GGA-PBEsol gives Sn-site Bi (BiSn) in ClF6Na3Sn2 in R-3c, no. 167 (sublattice concentration 1/4) a substitution energy of 1.6 eV. WC predicts that Ca-site Bi (BiCa) in kutnahorite (C2CaMnO6) (sublattice concentration 1/4) (remark: doubtful: it includes the strain energy of another functional's geometry) has a substitution energy of 7.5 eV. SevenNet-l3i5 (machine-learned potential) gives Al-site Fe (FeAl) (site 2 of 5) in Al5Ni3PtRu in P4mm, no. 99 (sublattice concentration 1/20) a substitution energy of 1.4 eV. r²SCAN gives Mg substituting for Sr in tetragonal SrHfO3 in I4/mcm (1 in 6) (remark: doubtful: the cell's symmetry or starting geometry may have kept it from a lower structure) a substitution energy of 3.0 eV. MS1 gives La-site Hf (HfLa) in Al3GaLa2Pd4 in C222, no. 21 (sublattice concentration 1/6) (remark: doubtful: it includes the strain energy of another functional's geometry) a substitution energy of 1.7 eV. LDA predicts that Zr-site In (InZr) in c-N4Zr3 in I-43d, no. 220 (sublattice concentration 1/12) (remark: doubtful: it includes the strain energy of another functional's geometry) has a substitution energy of 6.2 eV. HSE predicts that Mg-site Au (AuMg) in Mg6O8Si in Fm-3m, no. 225 (sublattice concentration 1/12) (remark: doubtful: it includes the strain energy of another functional's geometry) has a substitution energy of 8.7 eV. PET-OMat-S (machine-learned potential) predicts that Se-site Cl (ClSe) (next to 2 Mn) in CsGdMnSe3 in Cmcm, no. 63 (sublattice concentration 1/18) (remark: not the ground state) has a substitution energy of -0.3 eV. rVV10 predicts that Ca-site Zr (ZrCa) in CaCu4In in F-43m, no. 216 (sublattice concentration 1/4) (remark: doubtful: it includes the strain energy of another functional's geometry) has a substitution energy of 0.1 eV. rVV10 predicts that In-site Sn (SnIn) in Bi2Cu2InO4Se2 in I4/mmm, no. 139 (sublattice concentration 1/4) (remark: doubtful: the cell's symmetry or starting geometry may have kept it from a lower structure) has a substitution energy of 0.3 eV. r2SCAN+D3(BJ) predicts that Cu-site Hf (HfCu) (site 1 of 2) in kesterite Cu2GeS4Zn (sublattice concentration 1/10) (remark: doubtful: it includes the strain energy of another functional's geometry) has a substitution energy of 0.6 eV. r2SCAN+rVV10 predicts that Zn substituting for Li in LiMnO2 in Fddd (1 in 8) has a substitution energy of 2.4 eV. r²SCAN predicts that Pd-site Nb (NbPd) in CoO2Pd delafossite (sublattice concentration 1/7) has a substitution energy of -1.7 eV. LDA predicts that Mn-site Ga (GaMn) in MnTe2 in P-3m1, no. 164 (sublattice concentration 1/9) (remark: doubtful: it includes the strain energy of another functional's geometry) has a substitution energy of -0.2 eV. r²SCAN gives Hg substituting for Zn in Y4CuZn2Ga in R-3m (1 in 8) a substitution energy of -0.3 eV. SevenNet-l3i5 (machine-learned potential) predicts that Pt substituting for Pd in Pd2Cu2Sn in C2/m (1 in 12) has a substitution energy of 0.0 eV.